Computed values

tetragonal LaZrGe (I4/mmm) / r2SCAN / formation energy: -0.75 eV per atom
monoclinic Y2Mn3Si5 (Cm) / r2SCAN / formation energy: -0.54 eV per atom
orthorhombic YNbFe10 (Pmmm) / r2SCAN / formation energy: 0.10 eV per atom
half-Heusler YPdSb / r2SCAN / formation energy: -1.24 eV per atom
Ba3Ge4As6 (P21/m) / r2SCAN+rVV10 / formation energy: -0.71 eV per atom
orthorhombic La2Rh3Au4 (Fmmm) / r2SCAN / formation energy: -0.64 eV per atom
YRh2PdB (P4/mmm) / r2SCAN / formation energy: -0.83 eV per atom
CaY5In6 (Immm) / r2SCAN / formation energy: -0.60 eV per atom
orthorhombic RbPuTeBr2 (Cmcm) / r2SCAN+rVV10 / formation energy: -1.75 eV per atom
monoclinic Cs2RbCu2Br6 (C2/m) / r2SCAN+rVV10 / formation energy: -1.26 eV per atom
monoclinic Na3SmDy2Se6 (C2/m) / r2SCAN+rVV10 / formation energy: -1.99 eV per atom
tetragonal Zr2As3Se (P4mm) / r2SCAN / formation energy: -1.08 eV per atom
rhombohedral Ag3Sc3AlSe8 (R-3m) / r2SCAN / formation energy: -1.13 eV per atom
CrFeGe (P-3m1) / r2SCAN / formation energy: 0.02 eV per atom
triclinic NaIn2TiBr6 (P-1) / r2SCAN+U+rVV10 / formation energy: -1.21 eV per atom
trigonal RbCaUBr6 (P-31c) / r2SCAN+U / formation energy: -2.03 eV per atom
Cs2LiMnS4 (Fddd) / r2SCAN+rVV10 / formation energy: -1.13 eV per atom
CaRh2In2 (P4/mbm) / r2SCAN / formation energy: -0.57 eV per atom
hexagonal Hf2Ni3Si (P63/mmc) / r2SCAN / formation energy: -0.66 eV per atom
orthorhombic Mg2Pt3Al5 (Cmc21) / r2SCAN / formation energy: -0.80 eV per atom
rhombohedral CoNi4 (R-3m) / r2SCAN / formation energy: 0.00 eV per atom
KMn3AlO8 (Cm) / r2SCAN+U / formation energy: -2.25 eV per atom
monoclinic KPb2UBr8 (P2/m) / r2SCAN+U / formation energy: -1.45 eV per atom
hexagonal VWSe2S2 (P-6m2) / r2SCAN+rVV10 / formation energy: -0.86 eV per atom
trigonal MgInPuCl6 (P-31c) / r2SCAN+U / formation energy: -1.99 eV per atom
rhombohedral Sc8CAs3Se4 (R-3m) / r2SCAN / formation energy: -1.64 eV per atom
Ca2Ir2GaSn3 (Cm) / r2SCAN / formation energy: -0.64 eV per atom
triclinic Ag2ZnNiF6 (P-1) / r2SCAN+U / formation energy: -1.95 eV per atom
rhombohedral Zr2Rh3Sn2 (R3m) / r2SCAN / formation energy: -0.87 eV per atom
tetragonal Nb2NiRuSn2 (I-42d) / r2SCAN / formation energy: -0.35 eV per atom
Sc3Cu3Ga8 (Immm) / r2SCAN / formation energy: -0.45 eV per atom
tetragonal Na2MnGe2Se6 (I4/mcm) / r2SCAN+rVV10 / formation energy: -0.74 eV per atom